Simulation summary

With DFT-LDA, we obtain for substitutional platinum on the nickel site (next to 11 Ni and 1 P) in nickel phosphide (Ni8P) (I4/mmm) (1 in 24) a DOS within ~0.4 eV of E_F of 1.429 states/eV per atom, an electron spin polarization in an energy window around E_F of -21.25 %, a cell spin magnetic moment of 5.638 μB and a largest local magnetic moment (spin contribution) of 0.321 μB.

With GGA-PBEsol, we obtain for strontium copper nickel antimonide (Sr2CuNi3Sb4) (C222) a DOS within ~0.4 eV of E_F of 0.490 states/eV per atom.

With HSE, we obtain for Sr substituting for K in KAuS3 (C2/c) (1 in 6) (remark: doubtful: a missing or small moment may come from starting with too little spin, or none) a substitutional energy of -0.2 eV.

Calculations on Cs2KRbIn4O4 (P1) with DFT-LDA yield a hole effective mass m_h* harmonically averaged over directions of 0.997 mₑ and an energy of mixing ΔE_mix (reference states: CsRbIn2O2 and CsKIn2O2, both in space group Cm) of 0.561 meV per atom.

With MS-PBEl, we obtain for the (110) surface plane of barium strontium cadmium arsenide (BaSrCdAs2) (Cmc2_1) (8.7 Å film) an ionisation energy of 2.8 eV.

With GGA-PBEsol, we obtain for the (110) surface plane of Heusler UNi2Sn (9.0 Å film) a surface energy γ of 1.6 J/m^2.

With r²SCAN+rVV10, we obtain for Hf2Ni2Sn intermetallic (P4_2/mnm) (remark: doubtful: it includes the strain energy of another functional's geometry) a ΔE_f of -0.6 eV atom⁻¹.

With r²SCAN, we obtain for sodium gallium germanide (Na5GaGe2) (P2_1/m) a V/N of 26 Å^3/atom.